The Nb_Mg defect in MgO (magnesium monoxide) (q = +3, n_def = 1 × 10²⁰ cm⁻³, no scattering by free carriers) was studied in PBEsol (partly with r2SCAN force constants) + T-matrix and Boltzmann transport (remark: the same calculation in r2SCAN missed its lab check on dopants that give free carriers; the defect's scattering is probably a little low), where its lattice thermal conductivity κ_L at 200 K equals 51.7 W/m-K, its lattice thermal conductivity κ_L at 400 K equals 28.5 W/m-K and its lattice thermal conductivity κ_L at 600 K equals 19.5 W/m-K.

Within LAK, Ba1 Ga4 in #139 (DFT-r2SCAN optimised crystal structure) is found to have a ρλ along the a axis at constant λ of 17.8 ×10⁻¹⁶ Ω m², a resistivity–mean free path product for transport along c, constant-λ approximation of 33.5 ×10⁻¹⁶ Ω m² and a ρλ product (constant mean free path, from the direction-averaged conductivity) of 21.1 ×10⁻¹⁶ Ω m².

Within harmonic transition-state theory on rev-vdW-DF2, the elementary step CHOH* + * → HCO* + H* on Rh(211) (remark: this method missed its lab check on barriers) is found to have a base-10 logarithm of the forward reaction rate constant in s⁻¹ at 200 °C of 9.2, a base-10 logarithm of the forward reaction rate constant in s⁻¹ at 300 °C of 10.0, a base-10 logarithm of the forward reaction rate constant in s⁻¹ at 400 °C of 10.6 and a 300 °C reverse rate constant per site at unit coverages, log10(k/s⁻¹) of 6.4.

Within ωB97M-V//ωB97X-D3(BJ), the gas-phase dissociation MoCl2(NMe2) → MoCl2 + NMe2 (remark: not checked against measurements) is found to have a bond dissociation energy at 0 K of 3.32 eV.

The V_Zr defect in Al3 Zr4 in #191 (Zr site, Wyckoff position 2d) was studied in PBEsol + dilute-defect thermodynamics (remark: not checked against measurements), where its effective defect formation energy in the stoichiometric compound at low temperature equals 3.61 eV.

the reaction Al(CH3CH(CH2)CH3)2(iPr-amd)* → Al(CH3CH(CH2)CH3)2* + iPr-amd* on Al/Co-terminated CoAl(110) (iPr-amd: N,N'-diisopropylacetamidinate) was studied in RPBE//rev-vdW-DF2 (remark: this method puts whole depositions too far uphill), where its reaction energy for separately adsorbed reactants and products equals -0.82 eV.

Within harmonic transition-state theory on rev-vdW-DF2, SiHCH2CHCH2* → CH2CHCH2* + SiH* on Ni-terminated δ-Ni2Si(100) (b < a < c) (remark: this method missed its lab check on barriers) is found to have a base-10 logarithm of the forward reaction rate constant in s⁻¹ at 200 °C of 6.0, a base-10 logarithm of the forward reaction rate constant in s⁻¹ at 300 °C of 7.2, a base-10 logarithm of the forward reaction rate constant in s⁻¹ at 400 °C of 8.1 and a 300 °C reverse rate constant per site at unit coverages, log10(k/s⁻¹) of 6.9.

the reaction Al(N(CH3)3)* → Al* + N(CH3)3* on Al/Ir-terminated IrAl(110) was studied in harmonic transition-state theory on r2SCAN+rVV10//rev-vdW-DF2 (remark: the same calculation in rev-vdW-DF2 missed its lab check on barriers), where its base-10 logarithm of the forward reaction rate constant in s⁻¹ at 200 °C equals -1.2, its base-10 logarithm of the forward reaction rate constant in s⁻¹ at 300 °C equals 1.4, its base-10 logarithm of the forward reaction rate constant in s⁻¹ at 400 °C equals 3.1 and its 300 °C reverse rate constant per site at unit coverages, log10(k/s⁻¹) equals 7.5.

A Ga atom (bonded to 5 O; 2.42 Å from the defect) at an O vacancy holding two H (charge +2; as one H on metal and a hydroxyl; the missing O was bonded to 1 In, 1 Ga and 2 Zn; nearest metals Ga at 1.7 Å, Zn at 2.1 Å, Zn at 2.3 Å, In at 2.8 Å and Ga at 3.5 Å) in a-In–Ga–Zn–O with cation ratio In:Ga:Zn = 1:3:2 was studied in r2SCAN (remark: such values missed their lab check; a learned potential made the glass; the sign means little, as η is near 1), where its NQCC C_Q for Ga-71 equals -7.0 MHz and its asymmetry parameter of the nuclear quadrupole interaction equals 0.97.

Within DD-PBE0 on HSE06 geometries, B on Si's site next to interstitial H in alpha-quartz SiO2 in P3221 (charge -1, spin 1/2, about C1 symmetry, nucleus: H with 6 O at 2.21 to 2.49 Å and 2 Si at 2.37 to 2.47 Å, part of the defect and with the most spin) (remark: this charge is never the stable one) is found to have an A_iso(¹H) of 1441 MHz, an axial component b of the ¹H hyperfine tensor (with A∥ = a + 2b) of 3.28 MHz and a Voronoi atomic spin population ρ of 0.828 electrons.

Within r2SCAN+rVV10//rev-vdW-DF2, the reaction Mo((CH3)3CN)(N(CH3)2)2* → Mo((CH3)3CN)(N(CH3)2)* + N(CH3)2* on Mo(111) (remark: this method puts whole depositions too far uphill) is found to have a reaction energy for separately adsorbed reactants and products of -0.89 eV.

Within CCSD(T)//ωB97X-D3(BJ), the gas-phase dissociative ionization e⁻ + GaMe(nBu) → Ga(nBu) + CH3⁺ + 2 e⁻ (remark: not checked against measurements) is found to have a thermodynamic energy threshold E_thr at 0 K of 11.23 eV.

Within r2SCAN ΔSCF, an O atom (neighbours Ga at 1.82 Å (which has 3 O), Zn at 1.97 Å (4 O), In at 2.26 Å (6 O); 1.74 Å from the defect) at an O vacancy (charge 0; the missing O was bonded to 1 In, 1 Ga and 1 Zn; nearest metals Ga at 1.4 Å, Zn at 2.0 Å, In at 2.0 Å, In at 3.3 Å and Zn at 3.4 Å) in a-In–Ga–Zn–O with cation ratio In:Ga:Zn = 2:3:1 (remark: not checked against measurements; a learned potential made the glass) is found to have an O 1s core-level binding energy shift relative to the O average in the defect-free film of -0.63 eV.

Within RPBE, the Cr_Zr defect in rock-salt zirconium(III) nitride in #225 (remark: not checked against measurements) is found to have an isotropic elastic dipole (positive for lattice expansion) of -7.4 eV.

Within PBEsol + a wind-force scattering model, the exchange of a solute V atom with a neighboring Nb vacancy in Nb (columbium) in #229 (d = 2.86 Å, Δ(x, y, z) = (0.5, 0.5, 0.5) in fractional coordinates) (remark: the same calculation in r2SCAN missed its lab check; not relaxed in its magnetic state; its sign is often wrong in transition metals) is found to have an electron-wind parameter K = ρZ_wind for I ∥ jump vector, counted negative when the wind drives the atom along the electron flow of 87 uOhm cm.

Within HSE06, the P21/c monoclinic phase of HfO2 with N dopants at 6.25% of anion sites and charge-neutralizing O vacancies at 3.12% of sites (supercell of Hf32O58N4, σ_ij = 0 for all components) is found to have a mean static k value at fixed strain of 16.9, a minimum principal value of the static relative permittivity tensor at fixed strain of 15.0, an intermediate principal component of the static permittivity tensor (clamped) of 17.6 and a maximum principal static dielectric constant, strain-clamped of 18.2.

An O atom (bonded to 2 In and 1 Ga at 1.92 to 2.10 Å) in a-In–Ga–Zn–O with cation ratio In:Ga:Zn = 2:2:1 (pristine structure from quench run 3) was studied in HSE06 on r2SCAN geometries (remark: such values missed their lab check; a learned potential made the glass), where its C_Q (e²qQ/h) of ¹⁷O equals 4.81 MHz.

Within LC-ωPBE-D3(BJ)/SMD//B3LYP-D4 with no outer waters, the aqueous equilibrium [Fe(H2O)6]²⁺ + CH2N5⁻ ⇌ [Fe(CH2N5)(H2O)5]⁺ + H2O (ligand, in any protonation state: 5-aminotetrazolate) (remark: the same calculation in ωB97M-V/SMD missed its lab check; the method's mean absolute error on like measurements is 8.8 log units) is found to have a base-10 logarithm of the binding constant K at 25 °C of 5.2.

One C atom captured by the Al monovacancy in NiAl (nickel monoaluminide) in #221 (C next to 5 Ni and 1 Al, host Ni displaced off the lattice sites, including the vacancy's formation, C taken from CH4 with release of H2, removed Al referred to the pure element) was studied in r2SCAN (remark: not checked against measurements), where its solution energy E_sol excluding zero-point energy equals 5.47 eV and its solution energy E_sol including zero-point energy equals 4.91 eV.

CH2NH2 adsorbed on the nitrogen-terminated (10-11) face of epsilon-phase TaN was studied in optB88-vdW//rev-vdW-DF2 (remark: the same calculation in rev-vdW-DF2 missed its lab check), where its energy of formation from CH4(g), NH3(g) and H2(g) equals -0.63 eV.

A surface Ti atom (bonded to 5 N, and to C of the adsorbate; 0.1 Å below the adsorbate-free surface's top heavy atom; one of 2 alike) beside intact adsorbed CoCp(CO)2 on clean TiN(100) surface (adsorbed at an areal density of 0.86/nm²) was studied in r2SCAN+rVV10 (remark: partly dissociated, with a bond stretched by over 18%), where its Ti-N bond length (min) equals 2.05 Å, its longest Ti–N bond length equals 2.16 Å and its substrate–adsorbate bond distance d(Ti–C) equals 2.51 Å.

the gas-phase dissociation MoCpH(CO) → MoH(CO) + Cp was studied in PBE0-D3(BJ)//ωB97X-D3(BJ) (remark: not checked against measurements), where its bond dissociation energy at 0 K equals 3.90 eV.

Within B2GP-PLYP-D3(BJ)//ωB97X-D3(BJ), the reaction MnI(CO)2(g) + e⁻ → Mn(CO)2⁻(g) + I(g) (remark: not checked against measurements; spin-contaminated; a ground state's spin is unsure) is found to have a thermodynamic energy threshold E_thr at 0 K of 2.45 eV.

Within RPBE, Cu impurity in the Σ5 (001) twist GB of fcc Ir (one impurity atom per 0.74 nm²) (remark: only its sign in r2SCAN was checked against measurements) is found to have a Rice-Wang ΔW_sep per solute, no solute migration to a better surface site after cleavage (< 0 embrittling) of -0.39 eV.

Within RPBE on r2SCAN+rVV10 geometries, a shorted capacitor of polar (Pca21) Hf0.5Zr0.5O2 (001) between Si-ended CoSi2(001) electrodes (8 cation planes thick, ordered alloy, fluorite-type CoSi2 strained to fit the film, abrupt single-domain model, polarization counted from cubic fluorite, with 1 O removed for each outermost cation at its top interface, polarized away from the top interface) (remark: the same calculation in HSE06 missed its lab check; the electrode is strained by up to 5.1%) is found to have an n-type SBH (polarization away from the interface) of 1.37 eV, an electron SBH at the interface on the head side of the polarization vector of 1.38 eV, a p-type SBH (polarization away from the interface) of 2.78 eV and a p-type Schottky barrier with polarisation pointing towards the interface of 2.77 eV.

single Na atom on free-standing monolayer 1H-MoS2 with a single Mo vacancy was studied in HSE06+rVV10 on r2SCAN+rVV10 geometries (remark: not checked against measurements; leaving the opening costs more), where its through-plane migration barrier across the sheet from the landing site equals 0.80 eV.

the gas-phase reaction ZnHI → ZnI + H was studied in ωB97M-V//PBE0-D3(BJ), where its bond dissociation enthalpy at 298 K equals 323.4 kJ mol⁻¹, its reaction Gibbs free energy at 298 K and 1 bar equals 289 kJ mol⁻¹, its reaction Gibbs free energy at 500 K and 1 bar equals 266 kJ mol⁻¹ and its reaction Gibbs free energy at 700 K and 1 bar equals 242 kJ mol⁻¹.

Within rev-vdW-DF2, Si2 adsorbed on Si-terminated MnP-type RhSi(011) (axes b < a < c) is found to have a net charge of the adsorbed species by Bader analysis of 0.74 e, a Δφ on adsorption at 1.58 nm² per adsorbate of -0.08 eV and a highest harmonic vibrational frequency of the adsorbate of 365 cm^-1.

w-GaN:Lu with Lu at 41.7% of cation sites (stress-free, single Ga28Lu20N48 special quasirandom structure, collective polarization reversal through the hexagonal-BN-like intermediate) was studied in LDA (remark: not checked against measurements), where its activation barrier for ferroelectric switching equals 163.9 meV per formula unit, its ΔE(reversed − initial), same dopant site occupancy equals -4.6 meV per formula unit and its spontaneous polarisation along c, taken as half the switched charge equals 108.4 μC/cm².

Within LC-ωPBE-D3(BJ)/SMD//B3LYP-D4, Ge–H oxidation in GeH(SiH3)(OH)–H (SiGe model cluster) by HO2⁻(aq) (microsolvated by 3 additional H2O, c(etchant) = 1 mol/L, oxidation in multiple steps) (remark: this method missed its lab check) is found to have a G_rel of the reactant complex (RC) at 25 °C, with the infinitely separated reactants set to zero of 11.8 kJ mol⁻¹, a Gibbs free energy of the intermediate (adduct) relative to the separated reactants at 25 °C of 22.5 kJ mol⁻¹, a Gibbs free energy of TS2 (H–O bond formation, Ge–H and O–O bond cleavage) relative to the separated reactants at 25 °C of 138.5 kJ mol⁻¹ and a Gibbs free energy change from the separated reactants to the product complex at 25 °C of -367.3 kJ mol⁻¹.

MoO2Cl2 adsorbed on a full inhibitor layer of trimethoxy(propyl)silane (bound by Si(nPr)(OMe)3 + H* → SiC5H13O2* + CH4O; 2.0 per nm²), less one molecule per cell, on a-TiO2 (4.1 OH/nm²) (1.46 nm² supercell, gas pressure 10 Pa) was studied in transition-state theory on ωB97M-V//r2SCAN+rVV10 (remark: not checked against measurements; one patch of a glass that a learned potential made; with estimated vibrations), where its log10 of the equilibrium site occupancy (fraction of sites) by the intact molecule at 400 °C, neglecting reactions equals -3.7.

Silicon on a nitrogen site at a coherent twin boundary (CTB) on (111) in BN (boron nitride) in #216 (twinned by rotation, not reflection, net charge -1) was studied in r2SCAN (remark: not checked against measurements), where its dopant segregation energy at the site closest to the fault plane, taken from the side of the polar fault with the lower dopant energy, negative values meaning segregation is favored equals -0.078 eV and its minimum segregation energy over sites near the planar fault, for the side of the polar fault on which the defect has the lower energy, negative if bound to the fault equals -0.109 eV.